Computed values

Calculations on YIrB2 [Amm2] with DFT-r2SCAN yield a magnetic moment of 0.00 μB per atom.

With r2SCAN+rVV10, we obtain for Ba2PtZrO6 [Fm-3m] a magnetic moment of 0.00 μB per atom.

With DFT-HSE06, we obtain for Li3Y7Ge2S8 [P1] a computed least direct gap of 0.68 eV and a computed band gap with spin-orbit coupling of 0.67 eV.

Calculations on a (100)-oriented surface of Cs6WO4TeF2 [F-43m] with band alignment in G0W0 (on r2SCAN's bands) (remark: a learned potential puts a cut that couldn't be used 0.06 J/m² lower; the crystal distorts in a learned potential) yield an ionisation energy by G0W0 at the most stable face of 3.63 eV and an electron affinity by G0W0 of -0.29 eV.

With r2SCAN+rVV10, we obtain for BaSr2PdBO2N [P4/nmm] a volume of 16.9 Å³ per atom.

With DFT-r2SCAN, we obtain for a (10-2)-oriented surface of Li4Sc3Zr7Ir8Cu3Sn6Sb4 [P2] (remark: may be polar) a surface energy of 1.57 J/m².

With DFT-r2SCAN, we obtain for a (103)-oriented surface of Ca5Pb2O8 [Immm] a surface energy of 0.99 J/m².

With DD-r2SCANH with spin-orbit coupling, we obtain for PtZnAl4As4 [I-4] a computed band gap of 1.27 eV.

With DFT-r2SCAN, we obtain for V6CoSi [Pm-3] a shear modulus of 102 GPa and a Young's modulus of 263 GPa.

Calculations on Cd3SnSF6 [R3m] with DFT-r2SCAN yield a volume of 15.2 Å³ per atom.

Calculations on K16Cd8Te15 [P1] with r2SCAN+rVV10 yield a bulk modulus of 18 GPa.

With DFT-r2SCAN, we obtain for W9C4 [R32] a magnetic moment of 0.00 μB per atom.

With DFT-HSE06, we obtain for NaMgGeSe3 [C2/m] a computed band gap of 2.95 eV.

With DFT-r2SCAN, we obtain for InSn4Te2 [R-3m] a magnetic moment of 0.00 μB per atom.

With DFT (LDA), we obtain for LuMg2 [Cmcm] (compare: structure) a volume in LDA of 22.99 Å³ per atom, a formation energy in LDA of -0.014 eV per atom and a largest moment on an atom in LDA of 0.00 μB.

With DFT-HSE06, we obtain for PbHfGe4O12 [C2/m] a computed band gap with spin-orbit coupling of 2.94 eV.